Simulation summary

formula	case	method	remark	transition-state energy relative to the adsorbed reactant [eV]
reaction CH3C(CH2)C(CH2)(CH3)O* → dmbd* + O* on Ru(10-11)	dmbd: 2,3-dimethylbutadiene	optB88-vdW//rev-vdW-DF2	the same calculation in rev-vdW-DF2 missed its lab check	0.42
elementary step Ta(NH3)* → Ta(NH2)* + H* on the N-terminated (10-11) surface of ε-phase TaN	-	RPBE//rev-vdW-DF2	the barrier may be too low, as DFT didn't follow the whole path	0.36